Computed values

At the r2SCAN+U level, AgNiPdO4 (silver nickel palladium oxide) (Imma) shows a DOS(EF) of 0.16 per eV per atom.
At the r²SCAN level, shandite-type Ni3Pb2Se2 shows a DOS(EF) of 0.48 per eV per atom.
According to r²SCAN, intermetallic V4RuRh3 (Pmc2_1) has a DOS(EF) of 0.57 per eV per atom.
According to r²SCAN, ScTi2Pt3 (P2/m) has a DOS(EF) of 0.58 per eV per atom.
According to r²SCAN, intermetallic Mn5Pt6Cu (Immm) has a DOS(EF) of 0.18 per eV per atom.
At the r²SCAN level, C15 Laves phase CeMg2 (Fd-3m) shows a DOS(EF) of 0.94 per eV per atom.
At the r²SCAN level, CaMg2Cu (Cmcm) shows a DOS(EF) of 0.48 per eV per atom.
According to r²SCAN, Sc4Ni7Ge6 (scandium nickel germanide) (Im-3m) has a DOS(EF) of 0.67 per eV per atom.
According to r²SCAN, Al2B24C (Pnn2) has a DOS(EF) of 0.16 per eV per atom.
According to r²SCAN, intermetallic La3Pd2Ag9 (Immm) has a DOS(EF) of 0.41 per eV per atom.
At the r²SCAN level, intermetallic MgZn12 (I4/mmm) shows a DOS(EF) of 0.25 per eV per atom.
According to r²SCAN, Zr2Te (zirconium telluride) (C2/m) has a DOS(EF) of 0.49 per eV per atom.
At the r2SCAN+rVV10 level, NaCe3Se4 (sodium cerium selenide) (Pm-3m) shows a DOS(EF) of 0.43 per eV per atom.
According to r²SCAN, intermetallic CoNi5Ir6 (Immm) has a DOS(EF) of 0.81 per eV per atom.
According to r2SCAN+rVV10, As2Se3 (P-31c) has a DOS(EF) of 0.025 per eV per atom.
According to r²SCAN, intermetallic Mg2Ag5 (C2/c) has a DOS(EF) of 0.27 per eV per atom.